{"compound": "C9H18N2O3S", "space_group": "P21", "method": "r2SCAN+rVV10", "electrons per atom (filled shells, C 2p)": 3.0, "band centre from the valence band top (filled shells, C 2p) [eV]": -4.36, "electrons per atom (filled shells, H 1s)": 0.7, "band centre from the valence band top (filled shells, H 1s) [eV]": -4.84, "electrons per atom (filled shells, O 2p)": 4.8, "band centre from the valence band top (filled shells, O 2p) [eV]": -2.92}
{"compound": "HfTiZn2", "space_group": "#225", "method": "r2SCAN", "electrons per atom (filled shells, Hf 5d)": 3.8, "band centre from the Fermi level (filled shells, Hf 5d) [eV]": -2.05, "electrons per atom (filled shells, Ti 3d)": 3.1, "band centre from the Fermi level (filled shells, Ti 3d) [eV]": -1.35, "electrons per atom (filled shells, Zn 3d)": 9.9, "band centre from the Fermi level (filled shells, Zn 3d) [eV]": -7.41}
{"compound": "C8H15FN6O4S", "space_group": "#2", "method": "r2SCAN+rVV10", "electrons per atom (filled shells, C 2p)": 2.4, "band centre from the valence band top (filled shells, C 2p) [eV]": -5.89, "electrons per atom (filled shells, H 1s)": 0.6, "band centre from the valence band top (filled shells, H 1s) [eV]": -6.70, "electrons per atom (filled shells, O 2p)": 4.8, "band centre from the valence band top (filled shells, O 2p) [eV]": -3.00}
{"compound": "LaScZn2Al2", "space_group": "P-3m1", "method": "r2SCAN", "electrons per atom (filled shells, La 5d)": 2.4, "band centre from the Fermi level (filled shells, La 5d) [eV]": -1.56, "electrons per atom (filled shells, La 4f)": 0.1, "band centre from the Fermi level (filled shells, La 4f) [eV]": -1.39, "electrons per atom (filled shells, Sc 3d)": 2.0, "band centre from the Fermi level (filled shells, Sc 3d) [eV]": -1.82}
{"compound": "Nb2VFe5B2", "space_group": "P4/mbm", "method": "r2SCAN", "electrons per atom (filled shells, B 2p)": 2.7, "band centre from the Fermi level (filled shells, B 2p) [eV]": -4.24}
{"compound": "Mn2TiS4", "space_group": "#12", "method": "r2SCAN", "electrons per atom (filled shells, Mn 3d)": 5.3, "band centre from the valence band top (filled shells, Mn 3d) [eV]": -3.02, "electrons per atom (filled shells, Ti 3d)": 2.6, "band centre from the valence band top (filled shells, Ti 3d) [eV]": -3.19, "electrons per atom (filled shells, S 3p)": 4.8, "band centre from the valence band top (filled shells, S 3p) [eV]": -3.50}
{"compound": "Sc3ZrCo", "space_group": "#12", "method": "r2SCAN", "electrons per atom (filled shells, Sc 3d)": 1.9, "band centre from the Fermi level (filled shells, Sc 3d) [eV]": -1.32, "electrons per atom (filled shells, Zr 4d)": 3.3, "band centre from the Fermi level (filled shells, Zr 4d) [eV]": -1.03, "electrons per atom (filled shells, Co 3d)": 7.9, "band centre from the Fermi level (filled shells, Co 3d) [eV]": -2.04}
{"compound": "C10H8CdCl2N2", "space_group": "C2/c", "method": "r2SCAN+rVV10", "electrons per atom (filled shells, C 2p)": 2.8, "band centre from the valence band top (filled shells, C 2p) [eV]": -4.68, "electrons per atom (filled shells, Cl 3p)": 5.7, "band centre from the valence band top (filled shells, Cl 3p) [eV]": -1.07}